compound & system & functional & remark & ¹⁷O quadrupole coupling C_Q (eQV_zz/h) [MHz] \\
\hline
amorphous InGaZnO4 cooled from the melt at 270 K/ps & O atom (bonded to 2 In and 2 Zn at 1.94 to 2.18 Å), quenched structure 6, no defects & LAK on r²SCAN geometries & such values missed their lab check; a learned potential made the glass & 2.41 \\
amorphous phase of In-Ga-Zn-O with 4:1:1 cation stoichiometry & O atom (bonded to 4 In; 2.82 Å from the defect) at an O vacancy holding two H (charge 0; as two H on metals; the missing O was bonded to 3 In and 1 Zn; nearest metals In at 2.1 Å, In at 2.1 Å, In at 2.1 Å, In at 3.3 Å and In at 3.8 Å) & LAK on r²SCAN geometries & such values missed their lab check; a learned potential made the glass; includes a lasting rearrangement of the glass; the sign means little, as η is near 1 & -1.89 \\